Simulation summary

When the band of the O-H stretch of weakly hydrogen-bonded OH bonded to Si (one mode per cell) at the reacting site after the step O-H* + Mo(NMe2)4 → O-Mo(NMe2)3* + HNMe2 on α-cristobalite SiO2(101) with 4.9 single silanols per nm² (1.6 nm² cell) is calculated with PBEsol (remark: the product may have lower forms), the avg. bond length (stretching bonds) is 0.981 angstrom.